{"compound": "surface reaction CH3N(CH)CH2_ads → CH3NCH2_ads + CH_ads over Pt(111)", "method": "rev-vdW-DF2", "remark": "this method missed its lab check", "activation barrier relative to the adsorbed reactant [eV]": 1.31}
{"compound": "RuCl* -> Ru* + Cl* on RuAl(110) terminated by both Al and Ru", "method": "optB88-vdW//rev-vdW-DF2", "remark": "the same calculation in rev-vdW-DF2 missed its lab check", "activation barrier relative to the adsorbed reactant [eV]": 0.55}